crystal & system & method & remark & result \\
\hline
the reaction (CH3)2NNH2* → CH3N(CH2)NH2* + H* on Ru(0001) precovered with 1.3 dmbd per nm² & 1.59 nm² cell, dmbd: 2,3-dimethylbutadiene & RPBE//rev-vdW-DF2 & any barrier to entering the layer is left out & energy of the transition state relative to the gas-phase reactant 0.66 eV \\
Ir(CH2CHCH2)(CO)3(a) → Ir(CO)3(a) + CH2CHCH2(a) on hydrogen-precovered iridium (211) at 5.5 H nm⁻² & 1.82 nm² of surface per periodic cell & rev-vdW-DF2 & this method missed its lab check on clean surfaces' barriers; the barrier may be far too high, as the path may not begin at the reactant's lowest pose & energy of the transition state relative to the gas-phase reactant -2.73 eV; energy of the transition state less that on the clean surface, both relative to the gas 1.04 eV \\
reaction Al(C2H5)3* → Al(C2H5)2* + C2H5* on Al-terminated γ-TiAl(110) precovered with 8.8 CH3 per nm² & 1.37 nm² of surface per periodic cell & optB88-vdW//rev-vdW-DF2 & the same calculation in rev-vdW-DF2 missed its lab check on clean surfaces' barriers; the layer has a lower arrangement that the search missed; the surface itself rearranges; the search may have missed a lower arrangement of the layer; may include a further rebuilding of the surface; the layer is metastable & energy of the transition state relative to the gas-phase reactant 0.81 eV \\
elementary step SiCl4* → SiCl3* + Cl* on RuSi(110) (CsCl structure, Ru/Si termination) precovered with 12.3 F nm⁻² & 0.97 nm² of surface per periodic cell & optB88-vdW//rev-vdW-DF2 & the same calculation in rev-vdW-DF2 missed its lab check on clean surfaces' barriers; the layer has a lower arrangement that the search missed; the surface itself rearranges; counts from the reactant's rearranged layer; the top may be too high, as its layer is in a higher form than the reactant's; may include a further rebuilding of the surface; only an estimate, as no saddle converged; DFT didn't follow the whole path & energy of the transition state relative to the gas-phase reactant 3.11 eV \\
reaction CoCp(CO)2* → CoCp(CO)* + CO* on Si-terminated CoSi2(111) precovered with 2.0 (Cp) per nm² & 1.49 nm² of surface per periodic cell & RPBE//rev-vdW-DF2 & the layer rearranges into a higher form than its reference, and a lower one may exist; the search may have missed a lower arrangement of the layer & energy of the transition state relative to the gas-phase reactant 1.01 eV; energy of the transition state less that on the clean surface, both relative to the gas -0.08 eV \\
decomposition of surface-bound RhF6 to surface-bound RhF5 and F on Rh(111) with 15.9 coadsorbed Zn atoms per nm² & 1.01 nm² of surface per periodic cell & RPBE//rev-vdW-DF2 & further bonds break past the saddle & energy of the transition state relative to the gas-phase reactant -3.65 eV \\
Mo((CH3)3CN)2(N(CH3)2)2* dissociating to Mo((CH3)3CN)2(N(CH3)2)* + N(CH3)2* on Mo(321) with θ(B) = 16.2 nm⁻² & 1.67 nm² of surface per periodic cell & RPBE//rev-vdW-DF2 & - & energy of the transition state relative to the gas-phase reactant -0.47 eV; energy of the transition state less that on the clean surface, both relative to the gas -0.29 eV \\
the reaction Al(CH3)2Cl* → Al(CH3)Cl* + CH3* on Al-terminated θ-CuAl2(001) precovered with 2.2 Me-amd per nm² & 1.83 nm² cell, Me-amd: N,N'-dimethylacetamidinate & r²SCAN+rVV10//rev-vdW-DF2 & the same calculation in rev-vdW-DF2 missed its lab check on clean surfaces' barriers; the layer has a lower arrangement that the search missed; the barrier may be too high, as the path starts above the reactants' lowest state; counts from the reactant's rearranged layer; the top may be too high, as its layer is in a higher form than the reactant's & energy of the transition state relative to the gas-phase reactant -0.72 eV \\
SiH3Cl* → SiH3* + Cl* on Co/Si-terminated CoSi(100) with 3.2 Me-amd per nm² & 1.56 nm² cell, Me-amd: N,N'-dimethylacetamidinate & rev-vdW-DF2 & this method missed its lab check on clean surfaces' barriers; the layer has a lower arrangement that the search missed & energy of the transition state relative to the gas-phase reactant 0.07 eV \\
the reaction Si2H6* → SiH3SiH2* + H* on Si-terminated C54-TiSi2(111) precovered with 10.3 CH3 per nm² & 1.36 nm² cell & RPBE//rev-vdW-DF2 & the layer has a lower arrangement that the search missed; the surface itself rearranges; counts from the reactant's rearranged layer; may include a further rebuilding of the surface; the barrier may be too low, as DFT didn't follow the whole path & energy of the transition state relative to the gas-phase reactant 2.72 eV \\
reaction SiH3N(CH3)2* → N(CH3)2* + SiH3* on Si-terminated TaSi2(10-12) precovered with 3.9 N(CH3)2 per nm² & 1.53 nm² of surface per periodic cell & RPBE//rev-vdW-DF2 & the barrier may be far too high, as the path may not begin at the reactant's lowest pose; the layer rearranges into a higher form than its reference, and a lower one may exist; a lower path, on which other bonds change too, may exist & energy of the transition state relative to the gas-phase reactant 2.32 eV \\
reaction Ru(chd)(CO)3* → Ru(cyclo[CH2CHCHCHCHCH])(CO)3* + H* on Al-terminated RuAl(100) precovered with 22.3 Ru per nm² & 1.61 nm² cell, chd: 1,3-cyclohexadiene & RPBE//rev-vdW-DF2 & the program warned about an electronic state; the layer rearranges into a higher form than its reference, and a lower one may exist; the search may have missed a lower arrangement of the layer; further bonds break past the saddle & energy of the transition state relative to the gas-phase reactant -1.86 eV \\
reaction SiH3N(CH3)2* → N(CH3)2* + SiH3* on Si-terminated PtSi(011) (axes b < a < c) precovered with 3.8 PF3 per nm² & 1.58 nm² of surface per periodic cell & rev-vdW-DF2 & this method missed its lab check on clean surfaces' barriers; the barrier may be far too high, as the path may not begin at the reactant's lowest pose; counts from the reactant's rearranged layer; the top may be too high, as its layer is in a higher form than the reactant's; any barrier to entering the layer is left out & energy of the transition state relative to the gas-phase reactant -0.23 eV \\
SiH2I2(ads) → SiHI2(ads) + H(ads) on Si-terminated tetragonal MoSi2(112), CO-precovered at 9.7 nm⁻² & 1.24 nm² of surface per periodic cell & optB88-vdW//rev-vdW-DF2 & the same calculation in rev-vdW-DF2 missed its lab check on clean surfaces' barriers; the layer has a lower arrangement that the search missed; the surface itself rearranges; counts from the reactant's rearranged layer; the top may be too high, as its layer is in a higher form than the reactant's; may include a further rebuilding of the surface & energy of the transition state relative to the gas-phase reactant 2.97 eV \\
Ni(iPr-amd)2(ads) → Ni(CH3CH(CH2)NC(CH3)NCH(CH3)CH3)(iPr-amd)(ads) + H(ads) on C2H5-precovered (4.9 per nm²) Al/Ni-terminated NiAl(110) & 1.64 nm² cell, iPr-amd: N,N'-diisopropylacetamidinate & RPBE//rev-vdW-DF2 & the barrier may be too high, as the path starts above the reactants' lowest state & energy of the transition state relative to the gas-phase reactant 4.08 eV \\
reaction AlCpI2* → AlI2* + (Cp)* on Al/Cu-terminated η2-CuAl(001) (axes b < c < a) & - & RPBE//rev-vdW-DF2 & - & energy of the transition state relative to the gas-phase reactant 0.00 eV \\
the reaction SiCl4* → SiCl3* + Cl* on Si-terminated IrSi(011) (axes b < a < c) precovered with 19.1 Ir per nm² & 1.57 nm² cell & r²SCAN+rVV10//rev-vdW-DF2 & the same calculation in rev-vdW-DF2 missed its lab check on clean surfaces' barriers & energy of the transition state relative to the gas-phase reactant -0.58 eV \\